Simulation summary

At the r²SCAN+rVV10 with HSE06 band edges level, Cmcm DyCl3(001) on F-43m BN(110) (remark: 4f levels left out) shows a valence band discontinuity ΔEv (positive if higher in DyCl₃) of -0.802 eV and a conduction band discontinuity ΔEc (positive if higher in DyCl₃) of -1.81 eV.
At the derived from HSE06 and from an estimate of the branch point (r²SCAN+rVV10) level, Hg7CdGa16O32 (P-43m) shows an EBP − E_CBM (shifted) of 0.78 eV.
At the GW (G0W0 from r²SCAN) level, Ca₂NH (Fd3̄m, cubic) shows a theoretical energy band gap of 2.9 eV.
According to r²SCAN+rVV10, cubic HoTl(100) grown on rock-salt KF(100) (remark: this method failed a lab check: work of separation) has an ideal work of separation of 0.880 J/m².
According to r²SCAN+rVV10 with HSE06 band edges, tetragonal MoO₂(100) on top of rhombohedral Al₂O₃(0001) (remark: this method failed a lab check: a barrier's change between two metals on one substrate) has a barrier height ΦBn of 6.59 eV and a barrier height ΦBp of 1.61 eV.
At the r²SCAN+rVV10 with HSE06 band edges level, C15 NdMg₂(111) on top of antifluorite Be₂C(111) (remark: this method failed a lab check: a barrier's change between two metals on one substrate; 4f levels left out) shows a barrier height ΦBn of 0.857 eV and a barrier height ΦBp of 1.05 eV.
According to r²SCAN+rVV10 with HSE06 band edges, hexagonal Ti(0001) on top of tetragonal LiOH(001) (remark: this method failed a lab check: a barrier's change between two metals on one substrate) has a barrier height ΦBn of 1.59 eV and a barrier height ΦBp of 4.60 eV.
At the a dielectric-dependent hybrid with spin–orbit coupling level, β-Al₀.₂₅In₀.₂₅Ga₁.₅O₃/β-Al₁.₅In₀.₂₅Ga₀.₂₅O₃ on a (010) β-Al₁.₅In₀.₂₅Ga₀.₂₅O₃ substrate shows a conduction band discontinuity ΔEc (positive if higher in β-Al₁.₅In₀.₂₅Ga₀.₂₅O₃) of 1.02 eV, a theoretical band gap Eg of β-Al₀.₂₅In₀.₂₅Ga₁.₅O₃ of 5.08 eV and a theoretical band gap Eg of β-Al₁.₅In₀.₂₅Ga₀.₂₅O₃ of 6.36 eV.